Calculated properties

MACE-MPA-0+D3(BJ) (machine-learned potential) run on Li2NbTaO6 in R3, No. 146 finished: volume per atom = 11.2 A^3/atom